* CrCa$_{2}$O$_{4}$ (space group I4/mmm, No. 139), ferromagnetic order: MS1 net magnetization 0.3 Bohr magnetons per atom
* Sn$_{8}$Au$_{2}$Ni$_{3}$Co (space group Pm, No. 6): GAM (remark: doubtful: it includes the strain energy of another functional's geometry) formation enthalpy 0.0 eV/atom